rutile tin dioxide, Zn_Sn–Al_Sn, charge -2, spin 1/2, about Cs symmetry, nucleus: Sn with 6 O at 1.99 to 2.12 Å, 3.67 Å from the atom with the most spin by HSE06 (remark: the isotropic part lacks core polarization) -> smallest-magnitude principal value of the ¹¹⁹Sn hyperfine tensor 11.2 MHz, intermediate-magnitude principal component of the tin-119 hyperfine interaction 12.3 MHz, A(¹¹⁹Sn) principal value (largest in magnitude) 12.8 MHz
bixbyite indium oxide [Ia-3], Sn_In–Mg_In, charge +1, spin 1/2, on the In site with 6 O at a mean 2.18 Å and the In site with 6 O at a mean 2.19 Å, about C1 symmetry, nucleus: Sn with 6 O at 2.06 to 2.10 Å, part of the defect, 5.13 Å from the atom with the most spin by HSE06 (remark: the isotropic part lacks core polarization) -> smallest-magnitude principal value of the ¹¹⁹Sn hyperfine tensor 3.01 MHz, intermediate-magnitude principal component of the tin-119 hyperfine interaction 3.69 MHz, A(¹¹⁹Sn) principal value (largest in magnitude) 3.93 MHz